Simulation summary

Q: What does SCAN give for Nb4W8TaMo (Amm2) (remark: doubtful: it includes the strain energy of another functional's geometry)?
A: The energy of mixing from Nb2W4Mo and Nb2W4Ta in the Fmm2 structure is -18.90 meV/atom.